DFT results

Calculations on a substitutional sulfur impurity at the oxygen site (S_O) in rutile SnO2 (charge +1, spin 1/2, about C2v symmetry, nucleus: Sn with 5 O at 1.91 to 2.08 Å and 1 S at 2.36 Å, 2.36 Å from the atom with the most spin) with HSE06 hybrid DFT (remark: this charge is never the stable one; the isotropic part lacks core polarization) yield an a_iso(¹¹⁹Sn) of 110 MHz and an A_dip(¹¹⁹Sn) (A∥ = A_iso + 2A_dip) of 3.96 MHz.